Simulation summary

## InAl3Sb4 (space group Cm), (010) surface, 4.4 Å film
HSE12 results
E_vac − E_CBM: 3.4 eV

## anti-Ruddlesden-Popper Na4OI2, (100) face, 11.6 Å film
HSE06 results
E_vac − E_CBM: 2.0 eV

## RbLiCd3O4 (space group Cm), (010) face, 5.5 Å film
r²SCAN results
E_vac − E_CBM: 3.5 eV

## AgCd2AlSe4 (space group I-42m), (100) face, 6.0 Å film
PBEsol results
E_vac − E_CBM: 4.5 eV

## ordered Cd0.75Zn0.25S0.25Te0.75 (space group R3m), (11-20) face, 8.8 Å film
HSE06 results
E_vac − E_CBM: 3.7 eV

## HgZn4S4Se (space group Imm2), (100) surface, 7.8 Å film
r²SCAN results
E_vac − E_CBM: 4.0 eV

## CaCoF4 (space group I41/a), (001) surface, 8.2 Å film
LDA results
E_vac − E_CBM: 5.0 eV

## Mg3Hf2TiN6, (100) film, about 13 Å thick (on the ordered crystal's own axes), with Zn for the outermost Mg
PBEsol results
E_vac − E_CBM: 3.5 eV